Within TASK on r2SCAN geometries, Zn$_{2}$SnO$_{4}$ (P$_{4122}$) with 12.5% of the Sn sites occupied by W (1.5×10²¹ cm⁻³) (periodic array of neutral dopants, at the undoped r2SCAN lattice, no spin-orbit coupling) (remark: not checked against measurements) is found to have a W character of the CBM of 4.3 % and an exchange splitting of the conduction band minimum (minority minus majority spin) of 0.028 eV.